Formula; Symmetry; Method; Result
Au₂V₂O₇; C2/c; r2SCAN+U; "largest atomic magnetic moment 0.28 μ_B; magnetization 0.00 T; energy gain of the FM state over the most stable alternative spin configuration -12 meV per magnetic atom"
Ag₂CdSnTe₄; I4̄2m; r2SCAN+rVV10; "calculated density 5.97 g/cm^3; energy above the lowest-energy combination of other phases 26 meV per atom; cohesive energy 2.87 eV/atom"
TaVC; P3m1; DFT (r2SCAN); "calculated density 10.89 g/cm^3; energy above the lowest-energy combination of other phases 52 meV per atom; total DOS at the Fermi energy 0.30 per eV per atom"
GdVO4; I41/amd; Boltzmann equation in r2SCAN+U; "relative contribution of phonon coherences to the lattice thermal conductivity at 300 K (BTE, r2SCAN+U) 4.37 %; mean fractional linewidth ⟨Γ/ω⟩ at T = 300 K from the r2SCAN+U phonon Boltzmann equation 1.96 %"
KCuTiSe3; Cmcm; hybrid DFT (HSE06); calculated E_g (direct) 0.21 eV
LaTc₂Ge₂; C2/m; DFT (r2SCAN); total magnetic moment per atom 0.00 μB/atom
PdTeBrCl; P1̄; rev-vdW-DF2; total magnetic moment per atom 0.00 μB/atom
SrErCd₄; P6/mmm; DFT (r2SCAN); volume 26.9 Å³/atom
Ho₅CuS₄; C2/m; DFT (r2SCAN); volume 21.1 Å³/atom
MgZnTeS; R3m; r2SCAN+rVV10; ΔE_f -1.04 eV/atom
Y₃ScO₆; R3̄; hybrid DFT (HSE06); calculated energy band gap 6.22 eV
CrNiAs; P-62m; Meep, on r2SCAN; "contrast of the reticle's dense line/space pattern 95.7 %; reticle-induced offset in best focus between two pitches 6.3 nm"